First-principles data

* orthorhombic WRhB in No. 62: GGA-PBE calculated band gap 0.00 eV